* amorphous In-Ga-Zn oxide (In:Ga:Zn = 4:1:1), In atom (bonded to 5 O; to 6 O without the defect; 2.46 Å from the defect) at an O vacancy (charge 0; the missing O was bonded to 2 In and 1 Ga; nearest metals Ga at 1.6 Å, In at 1.8 Å, In at 2.5 Å, In at 3.3 Å and In at 3.5 Å): r²SCAN (remark: such values missed their lab check, which had only other elements; a learned potential made the glass) quadrupole coupling C_Q of ¹¹⁵In 316 MHz, field-gradient asymmetry η 0.12
* non-crystalline In–Ga–Zn oxide with [In]:[Ga]:[Zn] = 3:2:1, In atom (bonded to 5 O; 3.18 Å from the defect) at an O vacancy with two H 2.1 and 4.1 Å away (charge +2; as one H on metal and a hydroxyl; the missing O was bonded to 1 In and 2 Ga; the metals nearest to the vacant site are Ga at 2.4 Å, In at 2.5 Å, Ga at 2.6 Å, In at 3.2 Å and In at 3.3 Å): r²SCAN (remark: such values missed their lab check, which had only other elements; a learned potential made the glass) quadrupole coupling C_Q of ¹¹⁵In 113 MHz, field-gradient asymmetry η 0.71
* amorphous In-Zn oxide (In:Zn = 5:1), In atom (bonded to 5 O; 3.19 Å from the defect) (the higher in coupling of 2 such) at interstitial H (charge +1; as a hydroxyl; nearest metals In at 2.5 Å, In at 2.6 Å, In at 2.7 Å, In at 2.8 Å and In at 3.2 Å): HSE06 on r2SCAN geometries (remark: such values missed their lab check, which had only other elements; a learned potential made the glass) quadrupole coupling C_Q of ¹¹⁵In 312 MHz
* a-In-Ga-O (cation ratio In:Ga = 2:1), In atom (bonded to 6 O; 3.70 Å from the defect) at an O vacancy with one H 4.4 Å away (charge +1; as H on metal; the missing O was bonded to 1 In and 2 Ga; the metals nearest to the vacant site are Ga at 2.1 Å, Ga at 2.5 Å, In at 2.7 Å, In at 3.1 Å and Ga at 3.2 Å): HSE06 on r2SCAN geometries (remark: such values missed their lab check, which had only other elements; a learned potential made the glass) quadrupole coupling C_Q of ¹¹⁵In -130 MHz
* amorphous In-Zn oxide (In:Zn = 2:1), In atom (bonded to 6 O at 2.07 to 2.35 Å), defect-free, quenched sample 6: r²SCAN (remark: such values missed their lab check, which had only other elements; a learned potential made the glass) quadrupole coupling C_Q of ¹¹⁵In -190 MHz, field-gradient asymmetry η 0.55
* non-crystalline In–Ga–Zn oxide with [In]:[Ga]:[Zn] = 10:1:1, In atom (bonded to 5 O; 3.85 Å from the defect) at interstitial H (charge -1; as H on metal; nearest metals In at 1.7 Å, In at 2.0 Å, In at 3.1 Å, In at 3.5 Å and Ga at 3.7 Å): LAK on r2SCAN geometries (remark: such values missed their lab check, which had only other elements; a learned potential made the glass; usually not the lowest form at this charge) quadrupole coupling C_Q of ¹¹⁵In -144 MHz
* In$_2$O$_3$ in the amorphous phase, In atom (bonded to 5 O; 3.20 Å from the defect) (the higher in coupling of 2 such) at interstitial H (charge -1; as H on metal; nearest metals In at 1.8 Å, In at 2.0 Å, In at 3.1 Å, In at 3.2 Å and In at 3.2 Å): r²SCAN (remark: such values missed their lab check, which had only other elements; a learned potential made the glass; usually not the lowest form at this charge) quadrupole coupling C_Q of ¹¹⁵In 121 MHz, field-gradient asymmetry η 0.73
* a-In-Ga-O (cation ratio In:Ga = 3:1), In atom (bonded to 5 O and 1 H; to 5 O without the defect; 2.03 Å from the defect) at interstitial H (charge -1; as H on metal; nearest metals In at 1.9 Å, In at 2.0 Å, Ga at 2.7 Å, In at 3.2 Å and In at 3.2 Å): HSE06 on r2SCAN geometries (remark: such values missed their lab check, which had only other elements; a learned potential made the glass; usually not the lowest form at this charge; includes a lasting rearrangement of the glass) quadrupole coupling C_Q of ¹¹⁵In -266 MHz